* NaAgF6 (space group R-3), -1% uniaxial strain along [1-100]: PBEsol (remark: doubtful: two programs disagree under PBEsol) volume 14.5 Å³ per atom
* MgAs2 (space group I4122), at 2 GPa: PBEsol volume 22.6 Å³ per atom
* ordered Zr₁.₅Ti₀.₅BiSb (space group P3m1): r2SCAN density of states within about 0.2 eV of the Fermi level 0.435 states/eV per atom
* TiTa₄ (space group R3̄m): PBEsol density of states within about 0.2 eV of the Fermi level 1.507 states/eV per atom, shear modulus (Hill average) 54.64 GPa, Young's modulus (Hill average) 149.4 GPa, elastic constant C11 267.2 GPa, elastic constant C12 146.5 GPa, elastic constant C13 147.5 GPa
* ordered AlP₀.₅Sb₀.₅ (space group I4̄2d): PET-OMAD-S+D3(BJ) (machine-learned potential) energy of formation -0.25 eV per atom
* SrAl₂ (space group I4₁/amd): PET-MAD-S 1.6 (machine-learned potential) energy of formation -0.26 eV per atom
* Hf₃TeS₂H₃Br₃ (space group Cm): r²SCAN+rVV10 (remark: doubtful) mean electron mass 0.69 electron masses
* ordered Sr₀.₅Ca₀.₅Sb₂ (space group P1̄): AM05 density of states within about 0.4 eV of the Fermi level 0.318 states/eV per atom
* Pb₂CdSnTe₄ (space group R3m): PET-MAD-S 1.6 (machine-learned potential) volume 32.7 Å³ per atom
* SnB₂TiO₆ (space group R3̄), -1.6% isotropic strain within the (112̄0) plane: r²SCAN+rVV10 volume 10.8 Å³ per atom
* NiRhAl₂ (space group P3m1): SevenNet-l3i5 (machine-learned potential) elastic constant C44 32.83 GPa, Poisson's ratio (Hill average) 0.373, longitudinal speed of sound in a polycrystal 5.100 km/s, transverse speed of sound in a polycrystal 2.292 km/s, elastic Debye temperature 316.2 K
* GdGa₃O₆ (space group R3), -1.2% [0001] uniaxial strain: HSE06 net moment 0.70 μB per atom
* Sr₂ScSbO₆ (space group C2/m): HSE06 lattice constant a 9.820 Å, lattice constant b 5.678 Å, lattice constant c 5.706 Å, density 5.608 g/cm³, mean distance to the nearest neighbour 2.097 Å, β of the conventional cell 125.4 ° [lab value: Sr2ScSbO6 (tetragonal): density = 5.49 g/cm³]
* TiNi₂As₂ (space group P3̄m1): PBEsol volume 14.6 Å³ per atom
* ordered Mg₀.₂₅Cd₀.₅Zn₀.₂₅Se (space group P3m1): PET-MAD-S 1.6 (machine-learned potential) volume 26.7 Å³ per atom
* Mg₂SnS₃O (space group Cm): HSE06 computed smallest direct gap 1.333 eV